With SevenNet-l3i5 (machine-learned potential), we obtain for Sb_Co in copper cobalt tin sulfide in #121 (1 out of 4) a substitutional energy of 1.1 eV. When GaSb (zincblende, F-43m) is measured, the electron affinity is 4.03 eV (300 K). Calculations on the (11-20) surface of wurtzite GaSb in P63mc (6.5 Å film) with DFT (PBE) yield an electron affinity χ of 4.2 eV. In the lab, Co (fcc, Fm-3m) shows a vacancy formation energy of 1.25 eV (polycrystal, 833 to 1333 K, inferred from quenched-in internal friction, attribution to single vacancies uncertain, quenching). Calculations on a neutral Co vacancy in Co in Fm-3m (27-atom cell, from the pure elements) with DFT (PBEsol) yield a formation energy of 2.0 eV. Calculations on Se_Sb (site 2 of 5) in InGa6As2Sb5 in #160 (5% Se substitution) with r2SCAN meta-GGA yield a near-Fermi-level density of states (DOS, window half-width ≈ 0.4 eV) of 0.083 states/eV per atom. With r2SCAN meta-GGA, we obtain for neutral Vac_N in ordered Sc0.5In0.5N in #166 (in-plane biaxial strain of +1.6%, (0001) orientation (pseudocubic {111}), 28-atom simulation cell, elemental phases as reference) (remark: doubtful: it includes the strain energy of another functional's geometry) a formation energy of 3.4 eV. Calculations on a (0001) thin film of silicon nitride (film thickness ~7 Å) with revTPSS yield an electron affinity χ of 3.7 eV. With DFT (PBEsol), we obtain for a sheet of HfSeTe a work function Φ of 4.8 eV. With DFT (PBEsol), we obtain for neutral Vac_Al in Ga2AlPSb2 in #156 (supercell size: 24 atoms) a near-Fermi-level density of states (DOS, window half-width ≈ 0.4 eV) of 0.281 states/eV per atom. Measurements on AlN (F-43m) find an electronic permittivity of 4.2 (zinc blende). With DFT (PBE), we obtain for aluminum nitride in #216 a mean clamped-ion dielectric constant of 4.583. Calculations on MgCd2Zn3O6 in #8 with SevenNet-l3i5 (machine-learned potential) yield a bulk modulus B0 of 113 GPa. Calculations on a sheet of graphite (C) in P63/mmc (2 layers) with rev-vdW-DF2 yield a cleaving energy of 0.4 J/m^2. Calculations on a 2D sheet of Sn3SSe5 in #146 (thickness 1 layer) with HSE06@PBE (remark: doubtful) yield an electron affinity χ of 5.1 eV. Experimentally, unstrained SnS2 (CdI2 type, P-3m1) has a = 3.639, c = 5.884 Å. With PBE+D3(BJ), we obtain for 2H-tin disulfide in #164 (at a (0001) biaxial strain of -1.6%) a lattice parameter along the a axis of 3.609 angstrom and a length of lattice vector c of 5.887 angstrom. With DFT (PBEsol), we obtain for the (010) facet of ordered Zr0.5Ti0.5N in #59 (thickness t = 4.4 Å) an average nearest-neighbor distance of 2.112 angstrom, a slab thickness between the outermost nuclei of 2.249 angstrom and a separation of the closest pair of atoms of 2.063 angstrom. With PET-MAD-S 1.6 (machine-learned potential), we obtain for Mo2Pt3Au3 in #99 an elastic stiffness coefficient c44 of 16.15 GPa. With DFT (PBE), we obtain for VN in P63/mmc a near-Fermi-level density of states (DOS, window half-width ≈ 0.2 eV) of 0.388 states/eV per atom.